First-principles data

Calculations on Na2Cu(SO4)2·6H2O (space group P21/c) with r2SCAN+U+rVV10 (remark: the magnetic order is undecided) yield a magnetic moment per atom of 0.0 μB/atom. Calculations on Ca₃MgFe₂(CO₃)₆ (space group No. 147) with r²SCAN yield a magnetic moment per atom of 0.0 μB/atom.